First-principles data

## bare W(110), reaction CF3C2H4SH → C3H4F3S* + H* (by C-H scission), 1.13 nm² cell, gas at 10 Pa
transition-state theory on rev-vdW-DF2//r2SCAN+rVV10 results
remark: this method missed its lab check on sticking probabilities; with estimated vibrations
log10 of the net rate per site in s⁻¹ at 150 °C, for this reaction in the absence of competing ones: 4.3
log10 of the net rate per site in s⁻¹ at 250 °C, for this reaction in the absence of competing ones: 4.3
log10 of the net rate per site in s⁻¹ at 350 °C, for this reaction in the absence of competing ones: 4.3
log10 of the net rate per site in s⁻¹ at 450 °C, for this reaction in the absence of competing ones: 4.2

## pristine Ru(0001), reaction [C4H9S]* + Ta(NMe2)5 → NMe2* + [C4H9S]Ta(NMe2)4 (Ta(NMe2)5 = pentakis(dimethylamido)tantalum) at a full inhibitor layer of butanethiol (bound by BuSH → C4H9S* + ½ H2; 5.7 per nm²), lateral cell area 1.57 nm², under 10 Pa of gas
transition-state theory on rev-vdW-DF2//r2SCAN+rVV10 results
remark: not checked against measurements; a surface atom is drawn up, over an unknown barrier; an inhibitor lifts off the surface, over an unknown barrier; from a constrained structure, not a true saddle; the final products' energy is unknown; with estimated vibrations
log10 of the net rate per site in s⁻¹ at 150 °C, for this reaction in the absence of competing ones: -100.7
log10 of the net rate per site in s⁻¹ at 250 °C, for this reaction in the absence of competing ones: -82.7
log10 of the net rate per site in s⁻¹ at 350 °C, for this reaction in the absence of competing ones: -70.4

## a-Si3N4 slab terminated by NH2 (4.3 nm⁻²) and NH (4.3 nm⁻²), reaction [C2H3O2]* + Mo(cht)(CO)3 → [C2H3O2]Mo(cht)(CO)2* + CO (Mo(cht)(CO)3 = tricarbonyl(cycloheptatriene)molybdenum) at a full inhibitor layer of acetic acid (bound by AcOH + NH2* → C2H3O2* + NH3; 4.3 per nm²), lateral cell area 1.16 nm², under 10 Pa of gas
transition-state theory on HSE06-D3(BJ)//r2SCAN+rVV10 results
remark: not checked against measurements; an unconfirmed saddle; its edge-sharing tetrahedra may be unusually reactive; one patch of a glass that a learned potential made; the slab has a lower form; with estimated vibrations
log10 of the net rate per site in s⁻¹ at 150 °C, for this reaction in the absence of competing ones: -13.7
log10 of the net rate per site in s⁻¹ at 250 °C, for this reaction in the absence of competing ones: -11.3
log10 of the net rate per site in s⁻¹ at 350 °C, for this reaction in the absence of competing ones: -9.6

## pristine Cu(111), reaction [C6H5S]* + Ru(EtCp)2 → EtCp* + [C6H5S]Ru(EtCp) (Ru(EtCp)2 = bis(ethylcyclopentadienyl)ruthenium) at a full inhibitor layer of benzenethiol (bound by PhSH → C6H5S* + ½ H2; 5.4 per nm²), lateral cell area 1.48 nm², under 10 Pa of gas
transition-state theory on rev-vdW-DF2//r2SCAN+rVV10 results
remark: not checked against measurements; a surface atom is drawn up, over an unknown barrier; an inhibitor lifts off the surface, over an unknown barrier; an unconfirmed saddle; with estimated vibrations
log10 of the net rate per site in s⁻¹ at 150 °C, for this reaction in the absence of competing ones: -39.1
log10 of the net rate per site in s⁻¹ at 250 °C, for this reaction in the absence of competing ones: -31.0
log10 of the net rate per site in s⁻¹ at 350 °C, for this reaction in the absence of competing ones: -25.6

## bare TiN(100), reaction MoO2Cl2 → MoO2Cl* + Cl* at a full inhibitor layer of 1-hexyne (bound by BuCCH → C6H9* + ½ H2; 5.6 per nm²), 1.78 nm² cell, gas at 10 Pa
transition-state theory on optB88-vdW//r2SCAN+rVV10 results
remark: not checked against measurements; from a constrained structure, not a true saddle; the top may be a constrained point on the way into the layer; with estimated vibrations
log10 of the net rate per site in s⁻¹ at 250 °C, for this reaction in the absence of competing ones: -2.8
log10 of the net rate per site in s⁻¹ at 400 °C, for this reaction in the absence of competing ones: -2.3
log10 of the net rate per site in s⁻¹ at 550 °C, for this reaction in the absence of competing ones: -1.9

## a-HfO2 (6.7 OH/nm²), reaction O-H* + Hf(NMe2)4 → O-Hf(NMe2)3* + HNMe2 (Hf(NMe2)4 = tetrakis(dimethylamido)hafnium) at a full inhibitor layer of hexamethyldisilazane (bound by SiMe3(NHSiMe3) + H* → SiC3H9* + SiC3H11N; 2.5 per nm²), less one molecule per cell,, lateral cell area 1.19 nm², under 10 Pa of gas
transition-state theory on HSE06-D3(BJ)//r2SCAN+rVV10 results
remark: not checked against measurements; from a constrained structure, not a true saddle; one patch of a glass that a learned potential made; the separated products may be too high; the top may be a constrained point on the way into the layer; with estimated vibrations
log10 of the net rate per site in s⁻¹ at 150 °C, for this reaction in the absence of competing ones: 4.1
log10 of the net rate per site in s⁻¹ at 250 °C, for this reaction in the absence of competing ones: 4.1
log10 of the net rate per site in s⁻¹ at 350 °C, for this reaction in the absence of competing ones: 3.5

## a-SiO2 (4.1 OH/nm²), reaction Ru(dmbd)(CO)3 → Ru(dmbd)(CO)2* + CO (Ru(dmbd)(CO)3 = tricarbonyl(2,3-dimethylbutadiene)ruthenium) at a full inhibitor layer of trimethoxy(propyl)silane (bound by Si(nPr)(OMe)3 + H* → SiC5H13O2* + CH4O; 2.8 per nm²), lateral cell area 1.45 nm², under 10 Pa of gas
transition-state theory on HSE06-D3(BJ)//r2SCAN+rVV10 results
remark: not checked against measurements; from a constrained structure, not a true saddle; one patch of a glass that a learned potential made; the final products' energy is unknown; the slab has a lower form; with estimated vibrations
log10 of the net rate per site in s⁻¹ at 150 °C, for this reaction in the absence of competing ones: -60.7
log10 of the net rate per site in s⁻¹ at 250 °C, for this reaction in the absence of competing ones: -49.8
log10 of the net rate per site in s⁻¹ at 350 °C, for this reaction in the absence of competing ones: -42.4

## a-Ta2O5 (4.7 OH/nm²), reaction O-[C3H9Si]* + HfCl4 → O-HfCl3* + [C3H9Si]Cl at a full inhibitor layer of (dimethylamino)trimethylsilane (bound by SiMe3(NMe2) + H* → SiC3H9* + C2H7N; 3.9 per nm²), lateral cell area 1.27 nm², under 10 Pa of gas
transition-state theory on optB88-vdW//r2SCAN+rVV10 results
remark: not checked against measurements; a higher saddle may lie on the way; one patch of a glass that a learned potential made; the slab has a lower form; with estimated vibrations
log10 of the net rate per site in s⁻¹ at 150 °C, for this reaction in the absence of competing ones: -23.4
log10 of the net rate per site in s⁻¹ at 250 °C, for this reaction in the absence of competing ones: -19.1
log10 of the net rate per site in s⁻¹ at 350 °C, for this reaction in the absence of competing ones: -16.1

## bare Mo(110), reaction C4H7O* + H2 → butanal + H* at a full inhibitor layer of butanal (bound by butanal → C4H7O* + ½ H2; 5.9 per nm²), 1.54 nm² cell, gas at 10 Pa
transition-state theory on rev-vdW-DF2//r2SCAN+rVV10 results
remark: r2SCAN+rVV10 missed its lab check on layers' densities and losses; a lower path may exist; the loss may only thin the layer; the reference surface relaxed to a lower form; the saddle may be that of another motion
log10 of the net rate per site in s⁻¹ at 150 °C, for this reaction in the absence of competing ones: -7.8
log10 of the net rate per site in s⁻¹ at 250 °C, for this reaction in the absence of competing ones: -5.6
log10 of the net rate per site in s⁻¹ at 350 °C, for this reaction in the absence of competing ones: -4.1
log10 of the net rate per site in s⁻¹ at 450 °C, for this reaction in the absence of competing ones: -3.0

## a-Al2O3 (7.2 OH/nm²), reaction O-[C4H11Si]* + MoCl5 → O-MoCl4* + [C4H11Si]Cl at a full inhibitor layer of butylsilane (bound by SiH3(nBu) + H* → SiC4H11* + H2; 2.7 per nm²), lateral cell area 1.11 nm², under 10 Pa of gas
transition-state theory on r2SCAN+rVV10 results
remark: not checked against measurements; an unconfirmed saddle; one patch of a glass that a learned potential made; the separated products may be too high; the slab has a lower form; with estimated vibrations
log10 of the net rate per site in s⁻¹ at 250 °C, for this reaction in the absence of competing ones: 1.4
log10 of the net rate per site in s⁻¹ at 400 °C, for this reaction in the absence of competing ones: 0.7
log10 of the net rate per site in s⁻¹ at 550 °C, for this reaction in the absence of competing ones: 0.3